ordered CdSe₀.₄Te₀.₆ (I4̄m2) by r²SCAN => softest optical mode frequency at q = 0 (negative if unstable) 29.05 1/cm